Compound & Symmetry & Case & Theory & Result \\
\hline
Cu2SnBi & P3m1 & - & optB88-vdW & density of states within about 0.4 eV of the Fermi level 0.372 states/eV per atom \\
InSb & Cmcm & +2% biaxial strain in the (100) plane, other dimensions held & HSE & density of states within about 0.4 eV of the Fermi level 0.336 states/eV per atom \\
Ru6Ag6CuNi3 & Fmm2 & +6.75% shear strain between [001] and [100] & HSEsol & density of states within about 0.4 eV of the Fermi level 0.597 states/eV per atom \\
monoclinic Nb$_2$CoAl$_4$ & Cm & spins ferromagnetic & MS1 & density of states within about 0.4 eV of the Fermi level 0.388 states/eV per atom; spin polarisation near the Fermi level -7.56 %; largest spin moment on one atom 1.552 μB \\
monoclinic Mg$_2$CuAu$_3$Zn$_{10}$ & Cm & - & GGA-PBEsol & density of states within about 0.4 eV of the Fermi level 0.267 states/eV per atom \\
tetragonal Re$_3$Pb & P4mm & on the lattice of Mn3Pb & r²SCAN & density of states within about 0.4 eV of the Fermi level 0.743 states/eV per atom \\
orthorhombic MoWTl$_2$O$_8$ & Pmmm & - & rMS-RPBEl & density of states within about 0.4 eV of the Fermi level 0.284 states/eV per atom \\
monoclinic Rh$_2$Au$_4$In$_7$Sn & Pm & - & SG4 & density of states within about 0.4 eV of the Fermi level 0.393 states/eV per atom \\